DFT results

| Crystal | Symmetry | Theory | Remark | Formation energy per atom [eV atom⁻¹] |
|---|---|---|---|---|
| AlB2P2Sb | P3m1 | MS0 | - | -0.10 |
| TaGaF6 | Fm-3m | WC | - | -2.84 |
| Ti3Pt3PbSi2 | Imm2 | BEEF-vdW | - | -0.67 |
| BiSb7 | R3m | MACE-MPA-0 (machine-learned potential) | - | 0.00 |
| Ag2ZnSiTe4 | I-4 | AM05 | doubtful: it includes the strain energy of another functional's geometry | -0.15 |
| ZrAgGa | Amm2 | GGA-PBEsol | - | -0.39 |
| NbW3CN3 | Pmm2 | r2SCAN meta-GGA | - | -0.53 |
| Sn4PbGeS2Te4 | Cm | GGA-PBEsol | - | -0.31 |
| MgHfAuZn | F-43m | GGA-PBEsol | - | -0.40 |
| Hf4CuGa | I422 | MACE-MPA-0 (machine-learned potential) | - | -0.25 |
| HgAl4As4Se | R3m | GGA-PBEsol | - | -0.40 |
| Sc5Ru | C2/m | HSE06 hybrid DFT | - | -0.30 |
| MgSrZnN2 | I4mm | DFT-LDA | - | -0.73 |
| ordered Mg0.75Zn0.25S | R-3m | DFT-LDA | - | -1.30 |
| InGaAl2Sb4 | I-4 | PET-OMat-S (machine-learned potential) | - | -0.13 |
| HgZn3S2Se2 | Pmm2 | DFT-LDA | - | -0.65 |